Computed values

According to DFT-r2SCAN, orthorhombic Ba2PtSn3 (Pmm2) has an electron occupation of the 5p subshell per tin atom of 3.2 and a barycentre of the filled part of the Sn 5p band referenced to the Fermi energy of -2.32 eV.
According to DFT-r2SCAN, orthorhombic La4RuPd3 (Pmm2) has a reflectivity (450 nm) of 47 %, a reflectivity (550 nm) of 52 %, a reflectivity (633 nm) of 53 % and a reflectivity (650 nm) of 53 %.
According to r2SCAN+U+rVV10, monoclinic FrFeBr4 (P2_1/c) has a shortest Fe–Br distance of 2.34 angstrom and a shortest Fr–Br distance of 3.73 angstrom.
At the r2SCAN + SOC level, triclinic RhSi3As2 (P1) shows a valence-band spin splitting of 19 meV and a conduction-band spin splitting of 10 meV.
At the DFT-HSE06 level, monoclinic C3H8S2 (P2_1/c) shows a calculated minimum direct band gap of 5.24 eV and a calculated E_g^SOC of 5.19 eV.
According to r2SCAN+rVV10, trigonal Sn3I4Br2 (P-3m1) has a shortest Sn–Br distance of 3.00 angstrom and a shortest Sn–I distance of 3.18 angstrom.
According to DFT-r2SCAN, Cs2LiNd(BO3)2 (Pbcm) has an inverse volume compressibility of 57.8 GPa.
According to DFT-r2SCAN, Ru2Si (I4/mmm) has a Re(ε) at 633 nm of -3.4 and an imaginary part of the relative permittivity at 633 nm of 30.
At the r2SCAN+U shifted to the HSE06 gap level, orthorhombic MgCrO3 (Pnma) shows a refractive index n (λ → ∞) of 3.01, a high-frequency relative permittivity of 9.04, an optical constant n at 589 nm of 3.46, an optical birefringence (λ → ∞) of 0.461, a birefringence value (Δn) at λ = 589 nm of 1.390 and an absorption threshold for vertical transitions at α = 1 μm⁻¹ of 1.82 eV.
At the r2SCAN+rVV10 level, triclinic KNpSn2Cl8 (P-1) shows an electron effective mass at 12° from [1−10] of 49 m_e.
At the DFT-r2SCAN level, Rh2Zn3 (P4/m) shows a Re(ε) at 633 nm of -4.0 and an imaginary part of the relative permittivity at 633 nm of 20.
At the DFT-r2SCAN level, recoil-free γ-ray resonance absorption by antimony-121 in cubic Pu3CSb (Pm-3m) shows a chemical isomer shift of antimony with respect to InSb of 1.63 mm/s and an antimony nuclear quadrupole coupling e²Qq of 0.00 mm/s.
According to r2SCAN+U, monoclinic MgCrSiO5 (C2/c) has an average QTAIM atomic volume of Mg of 5.4 Å^3, an average QTAIM atomic volume of Cr of 6.7 Å^3, an average QTAIM atomic volume of Si of 2.8 Å^3 and an average QTAIM atomic volume of O of 13.3 Å^3.
According to r2SCAN+rVV10, orthorhombic Rb2HgBr (Cmcm) has a formation energy per atom of -1.06 eV/atom.
At the r2SCAN+rVV10 level, orthorhombic CsRb2InP2 (Ibam) shows an E(VB) − E(VB−1) of 0.04 eV.
According to r2SCAN+rVV10, Rb3K2AuBi2 (R-3m) has a convex hull distance ΔE_hull of 0.0 meV atom⁻¹, a cohesion energy of 2.18 eV/atom, a volumetric mass density of 5.00 g/cm3 and a heat of formation with spin-orbit effects included of -0.511 eV/atom.